First-principles data

r2SCAN meta-GGA predicts that the (101̄0) surface of Pt₂NiAl₄ (R3̄m) (t_film = 6.0 Å) has a mean distance to the nearest neighbour of 2.449 Å, a distance between the film's outermost nuclei of 5.056 Å and a shortest distance between two atoms of 2.354 Å.
r2SCAN meta-GGA predicts that a neutral Ta-on-Na antisite (4-fold site) in NaTaO3 (Cmcm) (40-atom cell) (remark: doubtful: the moment doesn't fit the electron count, so bands are partly filled on this k-mesh) has a net spin moment of the cell of 1.778 μB and a largest spin moment on one atom of 1.306 μB.
HSE06 hybrid DFT gives neutral interstitial N in IGZO (R3m) (28-atom simulation cell) a theoretical widest gap near the Fermi level of 1.582 eV, a theoretical gap between filled and empty levels of 1.582 eV, a net spin moment of the cell of 1 μB and a largest spin moment on one atom of 0.542 μB. In experiments on undoped InGaZnO4 (R-3m), the band gap is 3.5 eV (single crystal).
HISS+SOC predicts that a two-dimensional crystal of TeAsI (P2₁/m) (2-layer) has a theoretical smallest direct gap of 1.517 eV.
HSE06 hybrid DFT gives the (100) surface of PbClI (P4/nmm) (t_film = 7.1 Å) a theoretical smallest direct gap of 3.445 eV.
MVS predicts that the (001) surface of Mg₅Au₆Ga (Immm) (t_film = 13.9 Å) has a work function of 4.10 eV.
DFT-LDA predicts that the (110) surface of Ag₂SiAs₂ (I4̄2d) (t_film = 14.4 Å) has an electron affinity of 4.28 eV.
vdW-DF-C09 predicts that a thin (0001)-oriented layer of Ta₅Mo₂ (approximately 13 Å thick, {111} in cubic notation, with tungsten replacing the outermost tantalum) has a theoretical band gap of 0.00 eV.
r2SCAN meta-GGA gives Mg₅SSe₄ (Immm) a hole mass (harmonic mean over directions) of 0.605 m_e.
r²SCAN+SOC predicts that the (112̄0) surface of AuGa (P6₃/mmc) (t_film = 3.8 Å) has a density of states within about 0.2 eV of the Fermi level of 0.396 states/eV per atom.
vdW-DF-C09 gives a thin (100)-oriented layer of TiCo₂Al (about 9 Å thick, orientation given in the ordered crystal's axes, with nickel in place of the outermost aluminum) (remark: doubtful: the cells may be in different spin or electronic states, so their differences needn't come from the stated change) a work function of 3.67 eV.
HSE12s predicts that the (010) surface of Nb₃Pd (Cmmm) (t_film = 6.6 Å) has a theoretical band gap of 0.00 eV.
r2SCAN meta-GGA gives Y₂NiZn (Fm3̄m) a lattice constant a of 6.927 Å.
SCAN+rVV10 predicts that the (101̄0) surface of KYTe₂ (R3̄m) (t_film = 7.7 Å) has an electron affinity of 3.94 eV.
HSE06 hybrid DFT gives neutral antisite Ge on the I sublattice (next to 1 Ge and 2 Sr) in a sheet of SrGe₂I₆ (relative to the pure elements, supercell of 27 atoms) (remark: doubtful: it includes the strain energy of another functional's geometry) a formation energy of 4.25 eV.
GGA-PBEsol gives the (110) surface of Ir₂CoPt (P4mm) (t_film = 7.6 Å) a density of states within about 0.2 eV of the Fermi level of 1.530 states/eV per atom, a spin polarisation near the Fermi level of -11.76 % and a largest spin moment on one atom of 1.685 μB.